With r2SCAN, we obtain for tetragonal InRhMg in P4$_2$/mmc a bulk modulus K of 96 GPa.
With r²SCAN+U, we obtain for cubic Cu$_3$BaLi$_4$F$_{12}$ in Im$\bar{3}$ an opposite-spin valence band edge below the VBM of 0.27 eV and a spin splitting between the conduction band edges of 2.88 eV.